{"formula": "Sb8Se6Te5S", "case": "sheet, +1% biaxial strain in its plane", "xc": "DFT (PBE)", "remark": "doubtful", "valence band maximum below the vacuum level [eV]": 4.53}
{"formula": "O₃Br", "case": "atomically thin sheet", "xc": "HSE06@PBE", "valence band maximum below the vacuum level [eV]": 9.40}